Computed values

Task: estimate the B3LYP-D4/C-PCM with no outer waters result for [WO2(O2)(OH)]- in aqueous media (roughly trigonal bipyramidal, singlet, ligand bound by 2 O; ligand, in any protonation state: peroxide).
Answer: harmonic frequency of the highest-energy normal mode 3796 cm⁻¹